Simulation summary

We ran r²SCAN on CuNi4Sn2Y (No. 166) and found that its field gradient Vzz (Y) is -1.84 ×10²¹ V/m², its field gradient's asymmetry (Y) is 0.00, its field gradient Vzz (Cu) is -0.25 ×10²¹ V/m², its field gradient's asymmetry (Cu) is 0.00, its quadrupole coupling size (Cu) is 1.36 MHz and its highest NQR line (Cu) is 0.678 MHz. When Hf2Mo3Al4 (Fmmm) is calculated with r²SCAN, the field gradient Vzz (Hf) is 3.82 ×10²¹ V/m², the field gradient's asymmetry (Hf) is 0.35, the quadrupole coupling size (Hf) is 312 MHz, the highest NQR line (Hf) is 65.9 MHz, the field gradient Vzz (Al) is -2.48 ×10²¹ V/m² and the field gradient's asymmetry (Al) is 0.47. When AuCeFrTe3 (No. 63) is calculated with r²SCAN+rVV10, the field gradient Vzz (Fr) is 11.2 ×10²¹ V/m² and the field gradient's asymmetry (Fr) is 0.44. We ran r²SCAN on Y4MgCo (F-43m) and found that its field gradient Vzz (Mg) is -0.32 ×10²¹ V/m², its field gradient's asymmetry (Mg) is 0.04, its quadrupole coupling size (Mg) is 1.52 MHz, its highest NQR line (Mg) is 0.455 MHz, its field gradient Vzz (Co) is 5.37 ×10²¹ V/m² and its field gradient's asymmetry (Co) is 0.13. We ran r²SCAN on CaMg13 (No. 226) and found that its field gradient Vzz (Ca) is 0.00 ×10²¹ V/m². When Ba2InPd6Zn (No. 148) is calculated with r²SCAN, the field gradient Vzz (In) is -19.1 ×10²¹ V/m², the field gradient's asymmetry (In) is 0.00, the quadrupole coupling size (In) is 356 MHz and the highest NQR line (In) is 59.4 MHz. We ran r²SCAN on IrLaP2Pt (No. 129) and found that its field gradient Vzz (La) is -2.87 ×10²¹ V/m², its field gradient's asymmetry (La) is 0.00, its quadrupole coupling size (La) is 14.3 MHz and its highest NQR line (La) is 3.06 MHz. When CaO6PuY (No. 163) is calculated with r²SCAN+U, the field gradient Vzz (O) is 5.01 ×10²¹ V/m², the field gradient's asymmetry (O) is 0.14, the quadrupole coupling size (O) is 3.10 MHz and the highest NQR line (O) is 0.926 MHz.